DFT results

We ran rev-vdW-DF2 on wurtzite SiC (initial structure: wurtzite) and found that its E − E(R3m) is 5.44 meV atom⁻¹.